BaAg₂SiSe₄(001) surface (I4̄2m), terminated by a half layer of Ag over 2 Se
functional: r²SCAN+rVV10
surface energy: 0.46 J/m2

Co(dca)2(100) surface (Pnnm), terminated by N (out of 3 N) over a half layer of C, 2 N (out of 3 N) and Co
functional: DFT (r2SCAN)
surface energy: 0.17 J/m2

wilkmanite (trinickel tetraselenide), (100)-oriented surface, terminated by Ni over Se
functional: DFT (r2SCAN)
surface energy: 0.33 J/m2

cupric iodate(100) surface (P2₁/m), terminated by O over I and 4 O
functional: r²SCAN+rVV10
surface energy: 0.55 J/m2

potassium hexabromostannate(IV) (P4/mnc), (201)-oriented surface, terminated by a half layer of Br over a half layer of Br, a half layer of K₂Br₂, a half layer of Br, Sn, a half layer of Br and K₂Br₂
functional: r²SCAN+rVV10
surface energy: 0.17 J/m2

ScAs3S6 (P21/m), (10-1) surface, ending in As over S and S
functional: r²SCAN+rVV10
surface energy: 0.21 J/m2

Nb₆InSb(100) surface (Pm3̄), terminated by a half layer of Nb₂Sb over Nb
functional: DFT (r2SCAN)
surface energy: 2.12 J/m2

sodium orthothioborate(111̄) surface (C2/c), terminated by S over Na
functional: DFT (r2SCAN)
surface energy: 0.26 J/m2

WMo₂O₆(001) surface (P4₂/mnm), terminated by Mo over 2 O
functional: r²SCAN+U
surface energy: 1.61 J/m2

MnNbS5 (P21/m), (100) surface, ending in S over S, S and Nb
functional: r²SCAN+rVV10
surface energy: 0.18 J/m2

Y3Ir2 (I4/mcm), (001) surface, ending in half a plane of YIr over 4 Y
functional: DFT (r2SCAN)
surface energy: 1.21 J/m2

tungstia(101̄1) surface (R3̄c), terminated by a half layer of O over O and W
functional: DFT (r2SCAN)
surface energy: 0.69 J/m2

NaCaAsO4 (Pnma), (010) surface, ending in half a plane of Na over O
functional: DFT (r2SCAN)
surface energy: 0.73 J/m2

LaPS(101) surface (Pnma), terminated by La over LaS
functional: DFT (r2SCAN)
surface energy: 0.60 J/m2

VMn (Pm-3m), (110) surface, ending in VMn over VMn
functional: DFT (r2SCAN)
surface energy: 2.24 J/m2

MgHf₅N₆(131) surface (C2/m), terminated by MgHf₅N₆ over MgHf₅N₆
functional: DFT (r2SCAN)
surface energy: 1.65 J/m2